Calculated properties

Y$_2$PdAu (Amm2, no. 38); DFT-r2SCAN; quadrupole coupling size (Au): 250 MHz; highest NQR line (Au): 132 MHz